With DFT (PBEsol), we obtain for the (100) surface of ScPd5Ag2 (space group I4/mmm) (9.9 Å film) an E_surf of 1.67 J m⁻².
Calculations on La₂Yb₂Se₅S (space group Cm, No. 8) with DFT (r2SCAN) yield a volume per atom of 26.3 Å^3/atom.
With MS2, we obtain for Cu substituting for B in cubic BP (1 in 27) (remark: doubtful) a cell spin magnetic moment of 0.298 Bohr magnetons and a maximum spin magnetic moment on a single atom of 0.056 Bohr magnetons.
With hybrid DFT (HSE06), we obtain for a (112̄0)-oriented GeSi₈C surface (space group R3m, No. 160) (3.7 Å film) an EA of 4.44 eV.
With revTPSS, we obtain for the neutral Vac_{Te} defect (site 2 of 2) in Ge₄SeTe₃ (space group Pm, No. 6) (32-atom cell, from the pure elements) (remark: doubtful: it includes the strain energy of another functional's geometry) an E_form of 1.92 eV.
With DFT (r2SCAN), we obtain for the Bi_{Se} defect (site 1 of 3) in Ag₃PSe₄ (space group Pmn2₁, No. 31) (1 in 16) (remark: doubtful) an energy of substitution of 1.30 eV.
Calculations on the N_{O} defect (site 1 of 3) in SrGa₂O₄ (space group Ama2, No. 40) (1 in 24) with hybrid DFT (HSE06) yield an energy of substitution of 5.11 eV.
Calculations on a two-dimensional structure of MnPSe₄ (space group C2/m, No. 12) (2 layers) with GAM yield a near-Fermi-level density of states (DOS, window half-width ≈ 0.2 eV) of 0.363 states/eV per atom, a spin polarization ratio near the Fermi energy of 11.94 % and a maximum spin magnetic moment on a single atom of 3.257 Bohr magnetons.
Calculations on the Ga_{Co} defect (site 2 of 2) in TiCo₄Al₅ (space group P4/mmm, No. 123) (1 in 16) with hybrid DFT (HSE06) yield a near-Fermi-level density of states (DOS, window half-width ≈ 0.4 eV) of 0.291 states/eV per atom.
With DFT (LDA), we obtain for the Al_{Ga} defect in Ca₄GaP (space group P4/mmm, No. 123) (25% Al) a near-Fermi-level density of states (DOS, window half-width ≈ 0.4 eV) of 0.516 states/eV per atom.
Calculations on the S_{O} defect in Cs₂MoOBr₅ (space group I4mm, No. 107) (1 in 4) with hybrid DFT (HSE06) yield an energy of substitution of 2.32 eV.
With hybrid DFT (HSE06), we obtain for a (101̄0)-oriented ZnRhF₆ surface (space group R3̄, No. 148) (5.8 Å film) a theoretical band gap Eg of 2.26 eV.
With MACE-MPA-0 (machine-learned potential), we obtain for vanadium on the Zn site (site 1 of 3) in Cd₃HgZn₃Te₇ (space group R3m, No. 160) (1 in 9) (remark: doubtful) an energy of substitution of 1.46 eV.
Calculations on a (100)-oriented La₂Ni₂Zn surface (space group Immm, No. 71) (4.3 Å film) with HSE12s+SOC (remark: doubtful: it includes the strain energy of another functional's geometry) yield an E_surf of 0.90 J m⁻².
Calculations on NbMoS3Se (space group Pm) with r2SCAN+D3(BJ) yield an E_f of -1.08 eV atom⁻¹.
With hybrid DFT (HSE06), we obtain for the Te_{Cd} defect in CdIn₂O₄ (space group I4₁/amd, No. 141) (1 in 4) a theoretical widest band gap in the vicinity of the Fermi level of 1.111 eV, a theoretical HOMO-LUMO energy gap ΔEHL of 0.699 eV, a cell spin magnetic moment of 0.000 Bohr magnetons and a maximum spin magnetic moment on a single atom of 0.000 Bohr magnetons.
Calculations on a (110)-oriented Au₂AgAl surface (space group P4/mmm, No. 123) (8.7 Å film) with AM05 yield a work function φ of 4.43 eV.
With r2SCAN+D3(BJ), we obtain for a (010)-oriented Ba₃MoO₆ surface (space group C2/m, No. 12) (9.1 Å film) (remark: doubtful: the cells may differ in a second way, such as a distortion that only some of them made, so their differences needn't come from the stated change) an E_surf of 1.02 J m⁻².
With DFT (PBEsol), we obtain for a (112̄0)-oriented Ga₂BP₃ surface (space group P3m1, No. 156) (3.6 Å film) an ionization energy of 5.71 eV.
Calculations on GdGa3O6 (space group C2/m) with DFT (PBEsol) yield an average distance d_avg from Ga to the 4 nearest atoms of 1.940 Å and an average distance d_avg from Gd to the 4 nearest atoms of 2.261 Å.
With revTPSS, we obtain for ZrNbSi4 (space group F222) a near-Fermi-level density of states (DOS, window half-width ≈ 0.4 eV) of 0.254 states/eV per atom.
With DFT (r2SCAN), we obtain for a (110)-oriented IrNi₃CuAl₅ surface (space group P4mm, No. 99) (4.1 Å film) a near-Fermi-level density of states (DOS, window half-width ≈ 0.2 eV) of 0.541 states/eV per atom.
Calculations on ZrPd₇As₂ (space group I4/mmm, No. 139) with PET-OMat-S (machine-learned potential) yield a lowest ω_opt(Γ) (< 0 if imaginary) of 63.29 cm⁻¹.
Calculations on LaScCu₂Ni₂ (space group P3̄m1, No. 164) with vdW-DF-cx yield a near-Fermi-level density of states (DOS, window half-width ≈ 0.4 eV) of 0.667 states/eV per atom.